Simulation summary

Crystal	Symmetry	Case	Theory	Remark	Result
CaS<sub>4</sub>Sr<sub>3</sub>	P4/mmm	N<sub>S</sub> (next to 6 Sr), 1 of 16 replaced	DFT (r2SCAN)	-	lattice parameter a 4.199 Å; lattice parameter c 11.81 Å; average distance from the dopant site to its 6 nearest neighbors 2.867 Å; change in average atomic volume -1.937 %
Li6NCl3	P-3m1	-	DFT (PBEsol)	-	C<sub>13</sub> 17.20 GPa; C<sub>33</sub> 71.82 GPa; C<sub>44</sub> 25.27 GPa; ν<sub>VRH</sub> 0.211; speed of sound (longitudinal, polycrystalline) 6.283 km/s; shear sound speed (polycrystalline) 3.800 km/s
MnSn<sub>2</sub>Te<sub>4</sub>(100) surface	C2/m	13.5 Å thick layer	DFT (PBEsol)	-	near-Fermi-level density of states (DOS, window half-width ≈ 0.2 eV) 0.420 states/eV per atom; degree of spin polarisation around E<sub>F</sub> 28.73 %; highest spin magnetic moment among all atomic sites 3.690 μ_B
YbIn3	-	(111) film, about 8 Å thick	DFT (PBEsol)	-	lattice parameter a 6.444 Å; average distance from each atom to its closest neighbor 3.203 Å; separation of the outermost nuclei along the surface normal 5.393 Å
Ag<sub>2</sub>CaGeS<sub>4</sub>(100) surface	I222	10.2 Å thick layer	BEEF-vdW	doubtful: it includes the strain energy of another functional's geometry	surface energy per unit area 0.2 J/m^2
W4MoS7Se3	Cm	neutral W vacancy (site 2 of 4), 30-atom cell, from the pure elements	hybrid DFT (HSE06)	doubtful: it includes the strain energy of another functional's geometry	defect formation energy 6.3 eV
Sn2Si4CGe5	R3	-	rVV10	-	near-Fermi-level density of states (DOS, window half-width ≈ 0.4 eV) 0.148 states/eV per atom
Au<sub>7</sub>BaPd<sub>5</sub>	Imm2	Pt<sub>Pd</sub> (next to 7 Au and 3 Pd), 20% Pt-doped	DFT (r2SCAN)	-	lattice parameter a 5.505 Å; b lattice parameter 9.356 Å; lattice parameter c 9.351 Å; average distance from the dopant site to its 10 nearest neighbors 2.781 Å; change in average atomic volume 0.192 %
IrCo3Ni2	P3m1	-	PET-OMat-S (machine-learned potential)	-	C<sub>44</sub> 81.22 GPa; ν<sub>VRH</sub> 0.281; speed of sound (longitudinal, polycrystalline) 5.360 km/s; shear sound speed (polycrystalline) 2.958 km/s; Debye characteristic temperature from elastic data 432.1 K
As<sub>4</sub>Ga<sub>3</sub>In<sub>2</sub>Sb	Imm2	-	PET-OMat-S+D3(BJ) (machine-learned potential)	-	enthalpy of formation -0.2 eV/atom
Ba<sub>3</sub>Ge<sub>2</sub>Zn<sub>4</sub>	C2/m	-	DFT (PBEsol)	-	near-Fermi-level density of states (DOS, window half-width ≈ 0.2 eV) 0.599 states/eV per atom
Ca<sub>2</sub>CdI<sub>6</sub>	C2/m	-	PET-MAD-S 1.6+D3(BJ) (machine-learned potential)	-	isotropic shear modulus μ (Hill approximation) 8.13 GPa; isotropic Young's modulus in the Voigt–Reuss–Hill (VRH) scheme 20.42 GPa; ν<sub>VRH</sub> 0.256
scheelite-type LuO<sub>4</sub>V	I4<sub>1</sub>/a	Ta<sub>Lu</sub>, 1 of 4 replaced	DFT (r2SCAN)	-	net spin magnetisation per cell 2 μ_B; highest spin magnetic moment among all atomic sites 0.686 μ_B
PtRhSr<sub>4</sub>(001) surface	C2/c	8.3 Å thick layer	vdW-DF2	-	near-Fermi-level density of states (DOS, window half-width ≈ 0.2 eV) 0.564 states/eV per atom
CrV<sub>5</sub>W<sub>4</sub>	P4/mmm	-	r2SCAN+rVV10	-	volume 14 Å³/atom
Ca<sub>2</sub>Ga<sub>4</sub>Pd<sub>3</sub>Pt	P-4m2	Ga<sub>Pd</sub><sup>0</sup> (4-fold site), calculated in a cell of 30 atoms	DFT (PBEsol)	-	mean outward NN displacement Δr around the defect 0.046 Å; maximum change in position of a host atom 0.066 Å
Ti5Co	P63/mmc	-	DFT (r2SCAN)	-	lattice parameter a 5.502 Å; lattice parameter c 7.284 Å
LaMg<sub>2</sub>Zn<sub>2</sub>(100) surface	I4/mmm	8.6 Å thick layer	DFT (LDA)	-	work function φ 3.5 eV
Cu<sub>5</sub>NiPt<sub>2</sub>	Pbam	Cu<sub>Ni</sub><sup>0</sup>, pure-element reservoirs, 32-atom supercell	PET-OMat-S (machine-learned potential)	-	defect formation energy -0.3 eV
Pd<sub>4</sub>VW(110) surface	P4/mmm	3.9 Å thick layer	hybrid DFT (HSE06)	-	work function φ 4.5 eV
Co<sub>3</sub>CuNi<sub>3</sub>	P6<sub>3</sub>/m	-	DFT (PBEsol)	-	near-Fermi-level density of states (DOS, window half-width ≈ 0.4 eV) 1.146 states/eV per atom; degree of spin polarisation around E<sub>F</sub> -68.19 %; highest spin magnetic moment among all atomic sites 1.691 μ_B
B2 CoAl	Pm-3m	Ge substituting for Al, 1 in 16	DFT (PBEsol)	-	ΔE<sub>sub</sub> 0.8 eV
AgAl<sub>3</sub>Cu<sub>4</sub>	Pmma	Al<sub>Ag</sub><sup>0</sup>, pure-element reservoirs, 32-atom supercell	DFT (r2SCAN)	-	defect formation energy -0.4 eV
O<sub>6</sub>PbSnTi<sub>2</sub>	I4mm	-	GW (G0W0@HSE06)	-	strong optical absorption onset E<sub>onset</sub> at 10 μm⁻¹ 3.935 eV; optical reflectance for 589 nm light 16.88 %; n(589 nm) 2.395; optical constant k at λ = 589 nm 0.000; n(193 nm) 2.940; optical constant k at λ = 193 nm 1.038